DFT results

low-density a-InGaZnO4 (ρ = 5.24 g/cm³), O atom (bonded to 1 In and 2 Zn at 1.83 to 2.11 Å), defect-free, melt-quenched sample 6
functional: LAK on r²SCAN geometries
remark: such values missed their lab check; a learned potential made the glass
¹⁷O quadrupole coupling constant (C_Q): 4.66 MHz

amorphous SiO2 surface bearing 1.4 free OH groups per square nanometer, etch step (*O)3Si(OH) + HF(g) → (*O)2SiF(OH) + *OH (HF breaking the Si-O back bond, with a neighbouring group of the surface as the proton's relay), at the silicon atom originally bound to oxygen at 1.62, 1.63, 1.65 and 1.66 Å, with the 1.63 Å bond being cleaved, 1.45 nm² slab model
functional: r²SCAN+rVV10
remark: one patch of a glass that a learned potential made; one site of one small amorphous model; the surface is metastable, as it has a lower form
change in zero-point energy upon adsorption, before reaction: 0.09 eV

surface reaction MoF2_ads → MoF_ads + F_ads on Mo(110) with 3.6 × 10¹⁴ cm⁻² of preadsorbed F, simulation cell of 1.12 nm² in the surface plane
functional: harmonic transition-state theory on rev-vdW-DF2
remark: this method missed its lab check on clean surfaces' barriers
lg(k_fwd/s⁻¹) at 200 °C: 2.7
lg(k_fwd/s⁻¹) at 300 °C: 4.5
lg(k_fwd/s⁻¹) at 400 °C: 5.8
log10 of the reverse rate constant in s⁻¹ at 300 °C, per site at unit coverages: 5.7

CH3CHCH2 on the (211) surface of iridium
functional: r²SCAN+rVV10//rev-vdW-DF2
remark: the same calculation in rev-vdW-DF2 missed its lab check
adsorption energy E_ads (negative = bound): -2.28 eV
energy of formation from CH4(g) and H2(g): 0.89 eV

amorphous Ga-Zn mixed oxide with a molar Ga-to-Zn ratio of 5:1, O atom (bonded to 2 Ga and 1 Zn; to 1 Ga and 2 Zn without the defect; 2.45 Å from the defect) at interstitial H (charge -1; as H on metal; nearest metals Zn at 1.7 Å, Ga at 1.7 Å, Zn at 3.1 Å, Ga at 3.2 Å and Zn at 3.2 Å)
functional: r²SCAN
remark: not checked against measurements; a learned potential made the glass; usually not the lowest form at this charge; includes a lasting rearrangement of the glass; without the cell's charged background, about 0.2 eV higher per unit of positive charge; with the core hole its sign may differ
initial-state O 1s core-level binding energy shift relative to the O average in the defect-free film: -1.00 eV
initial-state O 1s core-level binding energy shift relative to the same atom in the defect-free structure: -0.49 eV

monoclinic hafnium(IV) oxide (space group No. 14), complex of a fluorine dopant on an oxygen site and a fluorine dopant on an oxygen site (F_O–F_O), charge -1, spin 1/2, on the O site with 3 Hf at a mean 2.08 Å and the O site with 3 Hf at a mean 2.08 Å, about C1 symmetry, nucleus: Hf with 5 O at 2.05 to 2.60 Å and 1 F at 2.23 Å, with the most spin
functional: HSE
spin-up minus spin-down electron count in the atom's Voronoi cell: 0.347 electrons
PAW-sphere s spin population of the atom: 0.006 electrons
l = 1 component of the spin population in the atom's PAW sphere: 0.004 electrons
d-projected spin magnetization within the atom's PAW sphere: 0.249 electrons

aqueous cleavage of the Si-O bond of Si(CH3)(OH)2-OSiH3 (a cluster model of a low-k organosilicate) by water (helped by NH4⁺), explicit solvation by 3 further H2O, 1 mol dm⁻³ etchant, by an associative mechanism
functional: ωB97M-V/SMD//B3LYP-D4
remark: this method missed its lab check; the change with temperature is unreliable
ΔG‡(80 °C, largest rise from reactants or any earlier minimum): 127.1 kJ mol⁻¹
lg(k/s⁻¹) per bond from Eyring theory at 80 °C and c(etchant) = 1 mol/L: -5.9

N occupying the oxygen site in amorphous 2:3:1 In-Ga-Zn oxide, where the host O had one 1.98 Å bond to Ga and three bonds to In of 2.14, 2.20 and 2.28 Å
functional: DD-PBE0
remark: a learned potential made the glass; not checked against measurements, and a related check on crystals missed; a single hole may be bound too weakly; one site in one model
(+1/0) donor level below the conduction band: 0.63 eV
(0/−1) acceptor level below the conduction band: 1.88 eV
(+1/0) donor level above the valence band: 2.85 eV
(0/−1) acceptor level above the valence band: 1.59 eV

amorphous In-Ga mixed oxide with a molar In-to-Ga ratio of 3:1, O atom (bonded to 1 In and 2 Ga; 2.88 Å from the defect) at an O vacancy holding two H (charge +2; as one H on metal and a hydroxyl; the missing O was bonded to 2 In and 2 Ga; nearest metals Ga at 2.0 Å, In at 2.2 Å, Ga at 2.2 Å, In at 2.7 Å and Ga at 3.4 Å)
functional: LAK on r²SCAN geometries
remark: such values missed their lab check; a learned potential made the glass
¹⁷O quadrupole coupling constant (C_Q): 4.54 MHz

polar orthorhombic (Pca21) ZrO2 with Ti on 12.5% of the cation sites, stress-free, one quasi-random Zr28Ti4O64 cell
functional: HSE
mean strain-clamped static permittivity, electronic plus ionic: 34.5
static dielectric tensor component ε11 at fixed strain, with 1 along the long axis a: 23.2
static relative permittivity εr along the b axis at constant strain: 36.5
static k value along the polar c axis at fixed strain: 43.9

Σ11 (332) [1-10] symmetric tilt boundary of face-centered cubic gold
functional: RPBE
remark: the same calculation in r2SCAN missed its lab check
γGB: 0.265 J m-2

clean a-Al2O3, reaction Al* + HCOOH(g) → Al(HCOO)* + H* (on O) at a top Al atom (originally bonded to 3 O), lateral cell area of 1.11 nm²
functional: r²SCAN+rVV10
remark: not checked against measurements; one patch of a glass that a learned potential made
reaction energy of ligand uptake: -2.83 eV

H loss from CH2NH2* to give CHNH2* and H* on Si-terminated C49-TiSi2(021) (a axis shortest, b axis longest)
functional: harmonic transition-state theory on rev-vdW-DF2
remark: this method missed its lab check on barriers
lg(k_fwd/s⁻¹) at 200 °C: 0.7
lg(k_fwd/s⁻¹) at 300 °C: 2.8
lg(k_fwd/s⁻¹) at 400 °C: 4.4
log10 of the reverse rate constant in s⁻¹ at 300 °C, per site at unit coverages: 5.7

AlCl3/β-Si3N4(10-10) with 4.5 NH2 and 4.5 NH per nm², molecular adsorption, coverage 0.76 nm⁻²
functional: RPA@PBEsol//r²SCAN+rVV10
remark: not checked against measurements; counts from the monomer, though the vapour can be largely dimers
adsorption energy (negative if bound): -2.43 eV

α-germanium(II) telluride (space group No. 160), ruthenium in an interstitial position (Ru_i)
functional: r²SCAN+rVV10 with HSE06 band edges
remark: a lower state may be missing; a further charge may be stable; this method missed its lab check
maximum stable charge state: 1 e

clean m-ZrO2(-111), C atom (bonded to H, O and 2 C) of intact adsorbed iPrOH, adsorbed at a surface density of 0.75 × 10¹⁴ per cm²
functional: r²SCAN on r²SCAN+rVV10 geometries
ground-state Bader charge of C: 0.51 e
Bader charge on core-ionised C, counting the hole's positive charge: -0.58 e
change in adsorbate Bader electron population from the ground state to the core-hole state (overestimates electron transfer): 0.14

F on O's site in a stack of amorphous ZrO2 between Pt(111) electrodes, distance to the outermost electrode plane 2.4 Å, interface 1, neighbours: 1 Pt, 3 Zr, sheet density 9.9×10¹³ cm⁻²
functional: LAK
remark: one site in one model; run without spin
number of electrons transferred from the defect to the electrode (Bader): 0.38
Q_Bader(F): -0.81 e

wurtzite ZnO (space group P63mc), Cu on Zn's site next to N on O's site, charge 0, spin 1, about C1 symmetry, nucleus: N with 1 Cu at 1.82 Å and 3 Zn at 1.96 to 2.06 Å, part of the defect, 1.82 Å from the atom with the most spin
functional: DD-PBE0 on HSE06 geometries
¹⁴N isotropic hyperfine coupling constant: 18.9 MHz
¹⁴N anisotropic hyperfine constant b (A∥ = a + 2b): 9.84 MHz
e²Qq/h (¹⁴N): 3.72 MHz
spin-up minus spin-down electron count in the atom's Voronoi cell: 0.769 electrons

one H2 molecule on free-standing monolayer h-BN with a divacancy, at its physisorption site
functional: r²SCAN+rVV10
remark: the molecule can also react with the sheet
H-H bond length in the molecule: 0.745 Å
maximal single-atom displacement in the host sheet: 0.03 Å
total m_spin: 0.00 μB

gaseous ZrEt, name: ethylzirconium
functional: B2GP-PLYP-D3(BJ)//ωB97X-D3(BJ)
remark: not checked against measurements; spin-contaminated
E(neutral) − E(anion) at the anion's equilibrium geometry: 0.63 eV

clean strained Si(001)-(2×1), ε∥ = +1.5%, reaction Si2H6(g) → Si2H5* + H* (dissociative adsorption) at the two atoms of one dimer (bare Si and bare Si), 2.44 nm² slab cell
functional: transition-state theory on HSE06-D3(BJ)//r²SCAN+rVV10
remark: r2SCAN+rVV10 missed its lab check on barriers
decadic logarithm of the rate per available site in 1/s, from the gas phase over the barrier, at 1 Torr and 600 °C: 4.4
decadic logarithm of the rate per available site in 1/s, from the gas phase over the barrier, at 1 Torr and 800 °C: 3.9
decadic logarithm of the rate per available site in 1/s, from the gas phase over the barrier, at 1 Torr and 1000 °C: 3.5
log10 of the surface reaction rate constant in s⁻¹, starting from the adsorbed state, at 400 °C: 10.3
log10 of the surface reaction rate constant in s⁻¹, starting from the adsorbed state, at 600 °C: 10.6
log10 of the surface reaction rate constant in s⁻¹, starting from the adsorbed state, at 800 °C: 10.8

gaseous Rh(NH3), name: amminerhodium
functional: ωB97M-V//ωB97X-D3(BJ)
Rh 4d weight in the hole orbital created by vertical ionization: 59 %
Rh 5s weight in the hole orbital created by vertical ionization: 36 %
root-mean-square (RMS) radius of the orbital from which the electron is removed in vertical ionization: 1.5 Å

TiO2 in the rutile structure with Sr on 1 of the Ti sites and F on 2 of the O sites in 8 formula units, Imm2 symmetry, lowest in energy of the configurations tested, relaxed at zero stress
functional: r²SCAN+rVV10
remark: not checked against measurements
effective coordination number of Sr: 5.6
maximum strontium offset with respect to its site in the ideal structure: 0.44 Å
maximum oxygen offset with respect to its site in the ideal structure: 0.49 Å
maximum fluorine offset with respect to its site in the ideal structure: 0.33 Å

O on N's site in a stack of amorphous HfO2 between TaN(001) electrodes, electrode plane in contact with the oxide, interface 1, first shell of 1 Hf + 5 Ta, defect coverage 8.0×10¹³ cm⁻²
functional: LAK
remark: one site in one model; only its sign was checked against measurements
electron barrier shift (positive for an increase in effective work function): -0.08 eV